crystal & space group & theory & unscreened Drude plasma frequency ħω_p [eV] & smallest eigenvalue of the unscreened plasma frequency tensor [eV] & lowest volume plasmon energy E$_{p}$ [eV] & width of the transparency window above the plasmon [eV] & percentage of solar radiation absorbed by an opaque slab [%] & luminous transmittance of a 10 nm thick film [%] \\
\hline
trigonal Ca$_{3}$Pd$_{4}$Sn$_{2}$P$_{2}$ & P$\bar{3}$m1, trigonal & r2SCAN meta-GGA & 3.86 & 0.91 & 1.43 & 0.00 & 50 & 19 \\